DFT results

r²SCAN run on ScZnAl (Imma) finished: unscreened Drude plasma energy = 4.91 eV, minimum principal-axis bare plasma energy ħω_p,min = 4.79 eV, lowest bulk plasmon energy = 14.27 eV, plasmonic quality factor −ε1/ε2 at 633 nm = 0.18, solar absorptance of an opaque sample = 41 %, T_lum (film thickness 10 nm) = 30 %
r2SCAN with spin–orbit coupling run on Fe2 Ga1 In1 Ir2 Ti2 (P-4m2, No. 115) finished: magnetocrystalline anisotropy constant = -3.05 MJ/m³, magnetocrystalline anisotropy (MCA) = -1.1 meV per magnetic atom